Simulation summary

compound & space group & system & functional & remark & result \\
\hline
In2Sc3Te6 & No. 12 & carbon interstitial & r²SCAN+rVV10 & - & interstitial carbon binding energy -2.80 eV; volume occupied by a single inserted C atom -5.9 Å^3; change in total cell magnetisation on addition of one carbon atom 0.00 Bohr magnetons \\
PdMg4Y & No. 51 & carbon interstitial & r2SCAN meta-GGA & - & interstitial carbon binding energy -0.59 eV; volume occupied by a single inserted C atom 5.3 Å^3; change in total cell magnetisation on addition of one carbon atom 0.00 Bohr magnetons \\
TaSc5N6 & No. 12 & carbon interstitial & r2SCAN meta-GGA & - & interstitial carbon binding energy -4.12 eV; volume occupied by a single inserted C atom 12.7 Å^3; change in total cell magnetisation on addition of one carbon atom 0.00 Bohr magnetons \\
CuPd3Ca4 & No. 25 & carbon interstitial & r2SCAN meta-GGA & - & interstitial carbon binding energy -1.78 eV; volume occupied by a single inserted C atom 0.5 Å^3; change in total cell magnetisation on addition of one carbon atom 0.00 Bohr magnetons \\
GaTi4N2 & No. 63 & carbon interstitial & r2SCAN meta-GGA & - & interstitial carbon binding energy -1.30 eV; volume occupied by a single inserted C atom 6.8 Å^3; change in total cell magnetisation on addition of one carbon atom 0.00 Bohr magnetons \\
Nb3B2 & P4/mbm & interstitial C & r2SCAN meta-GGA & - & interstitial carbon binding energy -1.54 eV; volume occupied by a single inserted C atom 8.3 Å^3; change in total cell magnetisation on addition of one carbon atom 0.00 Bohr magnetons \\
MoW & No. 227 & carbon interstitial & r2SCAN meta-GGA & sensitive to the k-mesh & interstitial carbon binding energy -1.71 eV \\
Ti2HfC2 & No. 166 & carbon self-interstitial & r2SCAN meta-GGA & - & interstitial carbon binding energy 1.57 eV; volume occupied by a single inserted C atom 1.1 Å^3; change in total cell magnetisation on addition of one carbon atom 0.00 Bohr magnetons \\